Simulation summary

α-Al2O3 in R-3c, Hf on Al's site next to interstitial H, charge +1, spin 1/2, about C1 symmetry, nucleus: O with 4 Al at 1.88 to 2.00 Å and 1 H at 2.03 Å, 2.03 Å from the atom with the most spin, mean of 2 alike by r²SCAN on HSE06 geometries (remark: this charge is never the stable one; in a test radical the isotropic part was over 25% off the all-electron value) -> Fermi contact hyperfine coupling a$_{iso}$ of ¹⁷O -25.7 MHz, uniaxial hyperfine constant b of the oxygen-17 nucleus (A∥ = a + 2b) -9.16 MHz
TaN in P$\bar{6}$2m, no. 189, ε structure, uniaxial tensile stress in the [2$\bar{1}$$\bar{1}$0] direction by r2SCAN meta-GGA -> true tensile stress at 15% strain 52.4 GPa, true tensile stress at 17.5% strain 56.7 GPa, true tensile stress at 19% strain 57.7 GPa, true tensile stress at 19.6% strain 57.9 GPa, true tensile stress at 20% strain 58.0 GPa, true tensile stress at 20.6% strain 56.3 GPa
wurtzite ZnO, Ag-N pair ($\mathrm{Ag_{Zn}}$–$\mathrm{N_{O}}$), charge +3, spin 1/2, about Cs symmetry, nucleus: Zn with 3 O at 1.89 to 1.90 Å, 2.55 Å from the atom with the most spin by PBEsol on HSE06 geometries (remark: the isotropic part lacks core polarization) -> isotropic hyperfine coupling constant of ⁶⁷Zn -0.64 MHz, ⁶⁷Zn anisotropic hyperfine constant b (A∥ = a + 2b) 0.26 MHz
gaseous TaO(OMe)3, name: trimethoxooxotantalum by binary-encounter-Bethe (BEB) theory on G0W0 levels//ωB97X-D3(BJ) (remark: not checked against measurements) -> σ$_{max}$ (total electron-impact ionization) 20.5 Å², electron energy at the peak of the ionisation cross section 84 eV
Si2CN4 in Aea2, Er on C's site by r2SCAN meta-GGA (remark: this charge state isn't settled) -> Q$_{Bader}$(Er), q = -3 2.03 e, Q$_{Bader}$(Er), q = -4 2.02 e
a-In-Ga-O (cation ratio In:Ga = 2:1), In atom (bonded to 6 O; 2.70 Å from the defect) at interstitial H (charge -1; as a hydroxyl; nearest metals Ga at 2.4 Å, In at 2.7 Å, In at 2.8 Å, Ga at 2.8 Å and In at 3.0 Å) by r2SCAN meta-GGA (remark: not checked against measurements; a learned potential made the glass; it may ionize in a larger cell; metals trap two of the electrons, and in HSE06 such forms are almost never as stable as charge +1; without the cell's charged background, about 0.2 eV higher per unit of positive charge; with the core hole its sign may differ) -> initial-state chemical shift of the In 1s binding energy from its mean in the defect-free film -0.07 eV, ΔE$_{B}$(In 1s, initial state) with respect to the same site in the defect-free cell 0.08 eV
the reaction CF3CO* → CCF3* + O* on Ir(111) precovered with 5.8 O per nm², 1.03 nm² cell by rev-vdW-DF2 (remark: not checked against measurements) -> reaction energy with each species adsorbed separately 0.20 eV
free-standing (001) slab of monoclinic (P21/c) HfO$_{2}$ with 6 cation layers, 2×1 cell, bare, 1 Al on Hf sites and 1 F on O sites per 53 Å² cell, dopants in the middle layers by LDA on r²SCAN+rVV10 geometries (remark: not checked against measurements) -> solution energy per aluminum atom, corundum and HF in, monoclinic HfO$_{2}$ and H$_{2}$O out 0.305 eV per Al, absolute change in vacuum-level offset upon doping 0.01 eV
isolated O adatom on the bare InAs(110) surface by rev-vdW-DF2 (remark: not checked against measurements) -> adsorption energy relative to the free atom (negative = bound) -4.403 eV
scission of surface-bound CHCHCCO into surface-bound CHCHC and CO on Rh(100) by r²SCAN+rVV10//rev-vdW-DF2 (remark: the same calculation in rev-vdW-DF2 missed its lab check) -> transition-state energy relative to the adsorbed reactant 0.51 eV
zircon-type HfSiO$_{4}$, B-H pair ($\mathrm{B_{Si}}$–$\mathrm{H_{i}}$), charge -1, spin 1/2, about C1 symmetry, nucleus: Hf with 8 O at 2.10 to 2.35 Å, 3.41 Å from the atom with the most spin by DD-PBE0 on HSE06 geometries (remark: this charge is never the stable one) -> N↑ − N↓ in the atom's Voronoi cell 0.018 electrons
a-InGaZnO (In:Ga:Zn = 5:1:6), O atom (bonded to 1 In, 1 Ga and 1 Zn; 3.05 Å from the defect) at an O vacancy (charge 0; the missing O was bonded to 2 In and 1 Ga; nearest metals In at 1.6 Å, Ga at 1.7 Å, In at 2.4 Å, Zn at 3.3 Å and In at 3.6 Å) by LAK on r²SCAN geometries (remark: such values missed their lab check; a learned potential made the glass; it may ionize in a larger cell) -> ¹⁷O C_Q 3.97 MHz
reaction Co(CH2CHCH2)(CO)3(g) + 1/2 CH3CH2OH(g) → Co(s) + 3/2 CH2CCH2(g) + 1/2 CH3CHO(g) + 3/2 CO2(g) by ωB97M(2) with measured sublimation enthalpies (remark: the same calculation in ωB97M-V missed its lab check) -> enthalpy of reaction at 298 K 3.81 eV
surface reaction W(CH$_{3}$)$_{6}$(ads) + O(ads) → W(CH$_{2}$)(CH$_{3}$)$_{5}$(ads) + OH(ads) on W(110) by r²SCAN+rVV10//rev-vdW-DF2 (remark: this method puts whole depositions too far uphill) -> reaction energy with each species adsorbed separately -2.24 eV
the gas-phase protolysis Ni(NH2)Cl + NH3 → Ni(NH2)2 + HCl by r²SCAN-D4//ωB97X-D3(BJ) (remark: the same calculation in ωB97M-V missed its lab check on transition metals' reaction enthalpies) -> heat of reaction ΔH at 298 K 99.8 kJ mol⁻¹
polar orthorhombic (Pca21) HfO$_{2}$ with Al on 12.5% of the cation sites and compensating vacancies on 3.12% of the O sites, (111) layer under equibiaxial strain of 0%, one Hf$_{28}$Al$_{4}$O$_{62}$ special quasi-random cell, domain-wall-free switching through Pbcm with oxygen displaced across the cation layers by DFT-LDA (remark: the same calculation in r2SCAN+rVV10 missed its lab check; a more distorted form of the stress-free polar phase is lower; real films switch at far lower fields) -> ideal coercive field from the steepest point of the switching energy profile, forward 18.9 MV/cm, intrinsic switching field from the maximum slope of the energy path, backward 18.6 MV/cm
O vacancy near an interface of the Hf$_{0.5}$Zr$_{0.5}$O$_{2}$/SiO$_{2}$/Si(001) stack, 1.0 Å into the amorphous SiO2 from interface 4, the lower (001) face of Si against SiO2, at a site bonded to 2 Si, Fermi level at the VBM of Si, against O2 molecules by HSE06 hybrid DFT (remark: one site in one model; not checked against measurements) -> E$_{f}$ (q = +1) 5.94 eV, E$_{f}$ (q = 0) 4.93 eV
the product complex of the gas-phase protolysis NiCp(NO) + HCOOH → Ni(HCOO)(NO) + CpH, singlet by r²SCAN-D4//ωB97X-D3(BJ) (remark: not checked against measurements; spin-contaminated) -> relative enthalpy ΔH at 298 K (isolated reactants taken as zero) 24.5 kJ mol⁻¹
(101)-oriented α-cristobalite SiO$_{2}$ with a single-silanol surface concentration of 4.9 × 10¹⁴ cm⁻², surface O atom (bonded to Si, and to Ni of the adsorbate; level with the adsorbate-free surface's top heavy atom) beside the adsorbed product of the step O-H* + NiCp2 → O-Ni(C5H5)* + CpH, θ = 0.61 nm⁻² by r²SCAN on r²SCAN+rVV10 geometries (remark: the product may have lower forms) -> ground-state QTAIM charge of O -1.44 e, Bader atomic charge q(O) in the core-hole final state, hole charge counted -0.84 e
gas-phase protolysis Mo((CH3)3CN)2(N(CH3)2)2 + N2H4 → Mo((CH3)3CN)2(N(CH3)2)(NH2NH) + HN(CH3)2 by transition-state theory with Eckart tunneling on r²SCAN-D4//ωB97X-D3(BJ) (remark: the same calculation in ωB97M-V missed its lab check on rates) -> log₁₀ of the rate coefficient in cm³ molecule⁻¹ s⁻¹ at 100 °C in the high-pressure limit -20.8, log₁₀ of the rate coefficient in cm³ molecule⁻¹ s⁻¹ at 200 °C in the high-pressure limit -19.8, log₁₀ of the rate coefficient in cm³ molecule⁻¹ s⁻¹ at 300 °C in the high-pressure limit -19.1, log₁₀ of the rate coefficient in cm³ molecule⁻¹ s⁻¹ at 400 °C in the high-pressure limit -18.5
reactant complex (RC) of the protolysis RuCl4(g) + N2H4(g) → Ru(NH2NH)Cl3(g) + HCl(g), in the singlet electronic state by ωB97X-D3(BJ) -> Hirshfeld group charge Q of the atoms originating from the first reactant -0.22 e
bixbyite In$_{2}$O$_{3}$ in Ia$\bar{3}$, no. 206, N-H pair ($\mathrm{N_{O}}$–$\mathrm{H_{i}}$), overall spin moment 1 μB when the defect charge is +1, 0 μB when it is 0, metastable arrangement when it is 0 by HSE06 + one-dimensional multiphonon theory (remark: one charge is never the lowest (negative U); the host also self-traps holes; such values missed their lab check badly, and real capture can be far faster) -> hole-capture cross section of the 0 charge state at 300 K, direct multiphonon process 4.6e-17 cm², hole-capture cross section of the 0 charge state at 150 K, direct multiphonon process 3.5e-17 cm², hole-capture cross section of the 0 charge state at 450 K, direct multiphonon process 6.8e-17 cm², hole trapping coefficient at 300 K via direct multiphonon emission, trap charge state 0 prior to capture 2.4e-10 cm³/s, apparent activation energy E$_{σ}$ for hole capture at charge 0, from the cross-section near 300 K 0.02 eV
a-In-Ga-O (cation ratio In:Ga = 1:2), O atom (bonded to 3 Ga; 2.18 Å from the defect) at an O vacancy holding two H (charge +2; as one H on metal and a hydroxyl; the missing O was bonded to 3 Ga; nearest metals Ga at 1.8 Å, Ga at 2.3 Å, Ga at 2.7 Å, Ga at 3.0 Å and Ga at 3.0 Å) by r2SCAN meta-GGA (remark: not checked against measurements; a learned potential made the glass; without the cell's charged background, about 0.2 eV higher per unit of positive charge; with the core hole its sign may differ) -> initial-state chemical shift of the O 1s binding energy from its mean in the defect-free film 0.68 eV, ΔE$_{B}$(O 1s, initial state) with respect to the same site in the defect-free cell 0.22 eV
monoclinic As$_{2}$Se$_{3}$, Sc at the As position ($\mathrm{Sc_{As}}$), 4e site, 3-fold Se coordination, ⟨d⟩ = 2.42 Å by DD-RSH-CAM (remark: less sure for a partly filled d or f shell) -> (2+/0) defect level above the top of the valence band 0.33 eV, (2+/0) defect level below the bottom of the conduction band 1.83 eV, (0/-) defect level above the top of the valence band 1.92 eV, (0/-) defect level below the bottom of the conduction band 0.23 eV